Crystal & Symmetry & Case & Method & Remark & Calculated band gap [eV] \\
\hline
InNbC2 & P3m1 & P3m1 order with 38% unlike pairs & PBE & - & 0.00 \\
trigonal HgTe4Zn3 & P3m1, trigonal & - & r2SCAN & doubtful & 0.82 \\